DFT results

- product complex of the gas-phase protolysis TaCp(CO)4 + N2H4 → Ta(NH2NH)(CO)4 + CpH, in the singlet electronic state: ωB97M-V//ωB97X-D3(BJ) (remark: not checked against measurements) ΔH_298 with respect to the isolated reactants 101.5 kJ/mol